Task: estimate the r²SCAN+U result for K$_2$MnSi$_3$O$_8$ [P1, #1].
Answer: magnetic moment on the manganese atom 4.05 Bohr magnetons

Q: What does r²SCAN+U+rVV10 give for KLiMoCl6 [Cc]?
A: The magnetic moment on the molybdenum atom is 1.44 Bohr magnetons.

Task: estimate the DFT-r2SCAN result for Y$_6$RhSn$_2$ intermetallic [P$\bar{6}$2m, #189].
Answer: magnetic moment on the rhodium atom 0.07 Bohr magnetons and magnetic moment on the tin atom -0.08 Bohr magnetons

Task: estimate the r²SCAN+U result for Ba$_3$CrSb$_2$O$_9$ [P$\bar{3}$m1, #164].
Answer: magnetic moment on the chromium atom 2.71 Bohr magnetons and magnetic moment on the antimony atom 0.03 Bohr magnetons